First-principles data

r2SCAN gives an O atom (bonded to 2 In and 1 Zn; 2.28 Å from the defect) at interstitial H (charge +1; as a hydroxyl; nearest metals In at 2.6 Å, In at 2.7 Å, In at 2.7 Å, Zn at 2.7 Å and Zn at 3.6 Å) in low-density amorphous structure of InGaZnO₄ at 5.24 grams per cubic centimetre (remark: such values missed their lab check; a learned potential made the glass) a ¹⁷O quadrupolar coupling constant C_Q of 3.21 MHz and an EFG asymmetry parameter η of 0.47.